reaction intermediate of Ni(CH3)Cl + Al(CH3)3 → Ni(CH3)2 + Al(CH3)2Cl (ligand exchange, gas phase), triplet electronic state, with both the bonds the reaction breaks and those it forms by ωB97X-D3(BJ) → Ni-Cl distance (bond that the reaction breaks) 2.39 Å, Ni-Cl Mayer bond order (bond that the reaction breaks) 0.46, Al-C distance (bond that the reaction breaks) 2.03 Å, Al-C Mayer bond order (bond that the reaction breaks) 0.78, Ni-C distance (bond that the reaction forms) 2.32 Å, Ni-C Mayer bond order (bond that the reaction forms) 0.35
Ga-Zn-O in the amorphous phase (Ga:Zn at. ratio 2:1), Zn atom (bonded to 4 O; 3.42 Å from the defect) at an O vacancy (charge 0; the missing O was bonded to 3 Ga; nearest metals Ga at 1.6 Å, Ga at 1.7 Å, Zn at 3.4 Å, Zn at 3.4 Å and Ga at 3.5 Å) by HSE06 on r²SCAN geometries (remark: such values missed their lab check; a learned potential made the glass; includes a lasting rearrangement of the glass; the sign means little, as η is near 1) → quadrupole coupling C_Q of ⁶⁷Zn -12.7 MHz
amorphous Ga2O3, O atom (bonded to 2 Ga; 3.98 Å from the defect) at an O vacancy with one H 3.0 Å away (charge -1; as H on metal; the missing O was bonded to 3 Ga; the metals nearest to the vacant site are Ga at 1.5 Å, Ga at 1.8 Å, Ga at 2.3 Å, Ga at 3.2 Å and Ga at 3.5 Å) by r²SCAN (remark: such values missed their lab check; a learned potential made the glass; metals trap two of the electrons) → quadrupole coupling C_Q of ¹⁷O -6.64 MHz, field-gradient asymmetry η 0.34
In-Zn-O in the amorphous phase (In:Zn at. ratio 1:2), O atom (of a hydroxyl; neighbours Zn at 2.01 Å (which has 4 O), Zn at 2.11 Å (4 O), In at 2.21 Å (6 O); H at 0.975 Å; 0.98 Å from the defect) at interstitial H (charge -1; as a hydroxyl; nearest metals In at 2.4 Å, Zn at 2.5 Å, Zn at 2.5 Å, In at 2.6 Å and Zn at 3.4 Å) by r²SCAN (remark: not checked against measurements; a learned potential made the glass; it may ionize in a larger cell; metals trap two of the electrons, and in HSE06 such forms are almost never as stable as charge +1; without the cell's charged background, about 0.2 eV higher per unit of positive charge; with the core hole its sign may differ) → initial-state O 1s binding-energy shift (relative to its element's mean in the defect-free film) 1.21 eV, initial-state O 1s binding-energy shift (relative to the same atom without the defect) 0.47 eV
reaction Cu(hfac)(cod)(g) + Al(CH3)3(g) + 10 H2(g) → CuAl(s) + cod(g) + CH3CCH(g) + C2H4(g) + 3 CH4(g) + 2 H2O(g) + 6 HF(g), cod: 1,5-cyclooctadiene, hfac: hexafluoroacetylacetonate by ωB97M(2) with measured sublimation enthalpies and rev-vdW-DF2's formation energy of the solid (remark: the same calculation in ωB97M-V missed its lab check) → reaction enthalpy at 298 K -4.50 eV
elementary step Si2H6* + F* ⟶ SiH3SiH2* + HF* on F-precovered Mo(321) at 10.8 F per nm², slab area 1.11 × 10⁻¹⁴ cm² per cell by rev-vdW-DF2 (remark: this method missed its lab check on clean surfaces' barriers; an adsorbed state may be short-lived; the barrier may be far too high, as the path may not begin at the reactant's lowest pose) → reverse activation barrier from the separately adsorbed products 1.63 eV
Si3N4/Al0.25Ga0.75N stack with interfaces on the polar Al0.25Ga0.75N faces, Si atom (bonded to 3 N at 1.71 to 1.75 Å; 1.8 Å from the defect's centre; 1.6 Å into the amorphous Si3N4 from the interface at the metal face (0001) of Al0.25Ga0.75N) at an N vacancy (charge +1; 1.2 Å into the amorphous Si3N4 from the interface at the metal face (0001) of Al0.25Ga0.75N) in a stack by HSE (remark: one small model of the interface) → intrinsic-atomic-orbital (IAO) charge of Si (ground state) 1.24 e
sinoite (disilicon dinitride oxide), Fe_Si center, total magnetization (μB): 4 for q = 0, 5 for q = -1 by DD-r²SCAN + one-dimensional multiphonon theory with HSE06 coupling (remark: from an extrapolated curve; such values missed their lab check badly, and real capture can be far faster) → direct multiphonon capture cross-section at 300 K (hole capture at charge -1) 5.2e-15 cm²
β-Si3N4(0001) slab with 6.0 NH2 and 6.0 NH surface sites per nm², reaction Al-N-H* + Ti(NMe2)4 → Al-N-Ti(NMe2)3* + HNMe2 (next cycle's ligand exchange; following N-H* + AlMe3 → N-AlMe2* + CH4 and then N-AlMe2* + NH3 → N-AlMe(NH2)* + CH4 and then N-AlMe(NH2)* + NH3 → N-Al(NH2)2* + CH4; the grafted Al is bonded to one N and two NH2 of the surface), simulation box cross-sectional area: 1.50 nm2 by RPBE//r²SCAN+rVV10 (remark: r2SCAN+rVV10 missed its lab check on barriers) → activation barrier (from the adsorbed state) 0.90 eV, transition-state energy (relative to the separated reactants) 1.87 eV, reverse barrier (from the adsorbed products) 0.85 eV, overall barrier (largest rise from any state to a later one, desorption included) 1.87 eV
Hf0.5Zr0.5O2 (polar orthorhombic, No. 29) doped with Mg and W on 3.12% and 3.12% of the cation sites respectively, stress-free, one Hf15Zr15MgWO64 SQS, most favourable unconstrained ferroelectric reversal path identified in a cell of 32 f.u. by r²SCAN+rVV10 (remark: not checked against measurements) → switching barrier 40.7 meV per formula unit
reactant complex of the gas-phase ligand exchange Rh(MeCp)(chd) + AlCl3 → Rh(chd)Cl + Al(MeCp)Cl2, singlet; chd: 1,3-cyclohexadiene by ωB97X-D3(BJ) → entropy at 298 K and 1 bar relative to the separated reactants -170.4 J/(mol K), total Hirshfeld charge on the first reactant's atoms 0.36 e
MeOH adsorbed on fluorinated bixbyite Y2O3(111), with 9.3 F per nm², adsorbed without dissociation, 0.52/nm² by r²SCAN+rVV10 (remark: one of several forms of this termination) → deformation energy of the surface 0.10 eV, deformation energy of the adsorbate 0.03 eV, interaction energy of the deformed adsorbate and surface -1.09 eV, nonlocal dispersion term of the adsorption energy -0.16 eV, zero-point energy change on adsorption 0.06 eV, highest harmonic wavenumber of the adsorbate 3769 cm-1
clean (111) surface of aluminum, adsorbed product of the step W(CO)6 → W(CO)5* + CO*, adsorbed at a surface density of 0.91 × 10¹⁴ per cm² by r²SCAN on r²SCAN+rVV10 geometries (remark: the product may have lower forms) → work function with the adsorbate 4.60 eV
a-In–Ga–Zn–O with cation ratio In:Ga:Zn = 3:1:2, O atom (bonded to 3 In and 1 Ga; 3.83 Å from the defect) at an O vacancy holding two H (charge +2; as one H on metal and a hydroxyl; the missing O was bonded to 1 In and 2 Zn; nearest metals Zn at 1.9 Å, Zn at 2.0 Å, In at 2.1 Å, In at 3.3 Å and Ga at 3.4 Å) by r²SCAN (remark: such values missed their lab check; a learned potential made the glass) → quadrupole coupling C_Q of ¹⁷O -2.63 MHz, field-gradient asymmetry η 0.86
Cu(hfac)(vtms) adsorbed on Al-terminated θ-CuAl2(001) precovered with 5.5 C2H5 per nm², 1.83 nm² cell, hfac: hexafluoroacetylacetonate, vtms: vinyltrimethylsilane, SiC5H12 by rev-vdW-DF2 (remark: this method missed its lab check on clean surfaces; the surface itself rearranges; it may split as it lands; it binds differently on the clean surface) → change in adsorption energy from the clean surface (positive if weaker) 2.51 eV
Al_Si defect near the interface of SiO2 with the polar faces of Al0.25Ga0.75N, within amorphous SiO2, 1.7 Å from interface 1 (Al0.25Ga0.75N (0001), metal face, against SiO2), 4 O neighbours at the site by r²SCAN (remark: one site in one model; involves a charge at which the stack's own anions bond to each other; the same calculation in HSE06 missed its lab check) → effective correlation energy U (charge 0) 0.62 eV
SiGe:Mn (F-43m, N_Mn = 7.3×10²⁰ cm⁻³, 3.12% of Ge sites), periodically doped ordered alloy, neutral impurities, r2SCAN cell parameters from before doping, excluding SOC by LAK on r²SCAN geometries (remark: not checked against measurements; its carriers are neither clearly free nor bound) → energy of the conduction valley at L relative to the band edge (undoped host) 0.451 eV, change on doping in the energy of the conduction valley at L relative to the band edge 0.060 eV
In-Ga-O in the amorphous phase (In:Ga at. ratio 2:1), In atom (bonded to 5 O at 2.00 to 2.39 Å), defect-free quenched configuration #4 by LAK on r²SCAN geometries (remark: such values missed their lab check, which had only other elements; a learned potential made the glass) → quadrupole coupling C_Q of ¹¹⁵In 313 MHz
GeS2 glass, reaction S-S + CH3OH → S-OCH3 + H-S of one molecule with one S-S bond, at one 2.06 Å bond picked as typical, with the attacked S bonded to 1 S and 1 Ge, and the leaving S to 2 S at an angle of 107° to the bond by r²SCAN on r²SCAN+rVV10 geometries (remark: barely checked against measurements; a learned potential made the glass; probably about 0.2 eV too low, to judge by coupled cluster on molecules) → transition-state energy (relative to the free gas and the empty glass) 3.29 eV, activation barrier (from the molecule's lowest state beside the bond) 3.48 eV
Ga-Zn-O in the amorphous phase (Ga:Zn at. ratio 1:2), O atom (bonded to 1 Ga and 3 Zn at 1.86 to 2.12 Å), defect-free quenched configuration #7 by LAK on r²SCAN geometries (remark: such values missed their lab check; a learned potential made the glass) → quadrupole coupling C_Q of ¹⁷O -2.68 MHz
InAlP2 in P-4m2, Sn_In center, under the most favourable growth conditions for the dopant, Δμ_Sn = 0 eV and Δμ_In = -0.65 eV relative to the elemental phases by r²SCAN with HSE06 band edges (remark: not checked against measurements) → formation energy with Fermi level at valence band top (charge +1) -0.99 eV, formation energy with Fermi level at valence band top (charge -1) 3.28 eV, formation energy with Fermi level in mid gap 0.14 eV
hydroxylated hexagonal La2O3(0001), with 10.0 OH per nm², band of the bend of OH bonded to three La (mixed with the bend of OH bonded to Hf and two La; the 2nd highest in wavenumber of 3 such; 2 modes per cell) at the reacting site after the step O-H* + HfCl4 → O-HfCl3* + HCl, 1.2 nm² cell by r²SCAN+rVV10 (remark: not checked against measurements; one of several forms of this termination; the product may have lower forms) → infrared intensity (per cell, field normal to the surface) 0.6 km/mol
initially bare Rh(111), after adsorbing 1.3 N per nm², reaction 1/2 N2(g) → N(surface), 0.75 nm² cell by r²SCAN+rVV10 (remark: this method missed its lab check; its electronic state is in doubt; r2SCAN+rVV10's magnetism here may be an artefact) → mean reaction energy (from zero up to this coverage) -0.59 eV
ZnO (zinc monoxide), V_Zn-N_O pair, net magnetization 0 μB (q = +3), 1 μB (q = +2), metastable geometry for q = +2 by HSE (remark: it has rearranged away from the named sites; the same atoms are lower as another defect; one charge is never the lowest (negative U); such values missed their lab check) → relaxation energy (charge +3, from the geometry of charge +2) 1.38 eV, Huang Rhys factor (charge +3, from the geometry of charge +2) 49, effective phonon energy (charge +3, along the +3/+2 configuration coordinate) 25 meV, effective phonon energy (charge +2, along the +3/+2 configuration coordinate) 30 meV
monoclinic ZrO2 in P21/c, In on Zr's site, charge 0, spin 1/2, about C1 symmetry, nucleus: In with 6 O at 2.10 to 2.36 Å, part of the defect, 2.5 Å from the atom with the most spin by r²SCAN on HSE06 geometries (remark: a lower, rearranged state exists) → quadrupole coupling eQVzz/h of ¹¹⁵In 152 MHz, net spin on the atom (in its Voronoi cell) 0.001 electrons
GaSb (F-43m) with C on 6.25% of the Sb sites (1.1×10²¹ cm⁻³), periodic array of neutral dopants, at the undoped r2SCAN+rVV10 lattice, no spin-orbit coupling by HSE06 on r²SCAN geometries (remark: not checked against measurements) → Fermi level below the valence band edge 0.327 eV, Fermi level below the conduction band edge 0.676 eV
In-Zn-O in the amorphous phase (In:Zn at. ratio 1:5), O atom (bonded to 4 Zn; 3.38 Å from the defect) at interstitial H (charge -1; as a hydroxyl; nearest metals Zn at 2.2 Å, Zn at 2.3 Å, Zn at 2.4 Å, Zn at 2.4 Å and Zn at 2.5 Å) by r²SCAN (remark: such values missed their lab check; a learned potential made the glass; metals trap two of the electrons, and in HSE06 such forms are almost never as stable as charge +1; includes a lasting rearrangement of the glass) → quadrupole coupling C_Q of ¹⁷O -2.44 MHz, field-gradient asymmetry η 0.63
Ga-Zn-O in the amorphous phase (Ga:Zn at. ratio 5:1), O atom (bonded to 3 Ga at 1.86 to 1.96 Å), defect-free quenched configuration #7 by r²SCAN with semicore states (remark: such values missed their lab check; a learned potential made the glass) → quadrupole coupling C_Q of ¹⁷O 6.98 MHz
H-free amorphous silicon oxycarbide (9% C) with one extra Rh atom, in charge state 0, mean value across supercells by r²SCAN (remark: not checked against measurements; the glass is a bond-switching model) → barrier to migrate 10 Å from its lowest site 2.26 eV
dimerized Si(100) (2×1) fully covered by NH2/H pairs, one per dimer, with the NH2 groups in line along one side of the row, N atom (bonded to 2 C and Zr; accepting an H bond from N; one of 4 alike) of intact adsorbed Zr(NMe2)4, adsorbed at a surface density of 0.85 × 10¹⁴ per cm² by r²SCAN+rVV10 → bond length N-C 1.45 Å, bond length N-Zr 2.11 Å, hydrogen-bond length from H to its acceptor (accepted from N) 2.13 Å, height above the adsorbate-free surface's top heavy atom 2.2 Å
In-Zn-O in the amorphous phase (In:Zn at. ratio 5:1), O atom (bonded to 4 In at 2.12 to 2.39 Å), defect-free quenched configuration #6 by r²SCAN with semicore states (remark: such values missed their lab check; a learned potential made the glass) → quadrupole coupling C_Q of ¹⁷O 2.06 MHz
InN:Si (P6₃mc) with [Si] = 4.5×10²⁰ cm⁻³ (1.39% of In sites), without spin-orbit coupling, periodic arrangement of neutral dopant atoms, undoped bulk r2SCAN cell dimensions by LAK on r²SCAN geometries (remark: the same calculation in HSE06 missed its lab check) → Fermi level above the valence band edge 1.509 eV, rise of the absorption edge 1.266 eV, optical effective mass of the electrons 0.327 m_e, unscreened plasma energy 1.37 eV